Calculated properties

* monoclinic Al$_{2}$In$_{2}$PAsSb$_{2}$ (space group Cm, #8), uniaxial strain ∥ [100]: -0.5%: HSE06 V/N 27.9 Å³ per atom
* Cu2CdSnSe3Te (space group Cm), -1.5% biaxial strain in the (010) plane: r2SCAN (remark: without LO-TO splitting) highest phonon wavenumber at q = 0 (without LO–TO splitting) 225 cm-1
* CdPbTe2 (space group R-3m): r2SCAN bulk modulus K 48 GPa
* MoNi4 (space group R-3m): r2SCAN electron spin polarization in an energy window around E$_{F}$ -53.22 %, max. atomic spin moment m$_{s}$ 0.792 μ_B
* NbGa (space group Cmcm), -1.5% biaxial strain in the (010) plane, other dimensions held: PBEsol mean carrier speed at the Fermi energy 4.678 10⁵ m/s, energy relative to the unstrained structure 9.577 meV atom⁻¹, mean in-plane stress σ$_{∥}$ (positive = tensile) -6.559 GPa
* tetragonal ordered Mg$_{0.5}$Cd$_{0.5}$Se (space group P$\bar{4}$m2, #115), under biaxial strain of -0.75% in the (100) plane: r2SCAN static relative permittivity 8.1
* tetragonal Zr$_{4}$W (space group I4/m, #87): HSE06 formation energy 0.11 eV per atom
* tetragonal AgHg$_{2}$TlTe$_{4}$ (space group I$\bar{4}$2m, #121): ωB97X calculated minimum direct band gap 3.495 eV